- amorphous InGaZnO4 cooled from the melt at 3 K/ps, O atom (bonded to 1 In and 2 Ga; 3.23 Å from the defect) at an O vacancy holding one H (charge +1; as H on metal; the missing O was bonded to 2 In and 1 Zn; nearest metals Zn at 1.8 Å, In at 2.1 Å, In at 2.1 Å, Ga at 3.3 Å and Zn at 3.5 Å): r2SCAN (remark: such values missed their lab check; a learned potential made the glass) quadrupole coupling C_Q of ¹⁷O 4.98 MHz, field-gradient asymmetry η 0.58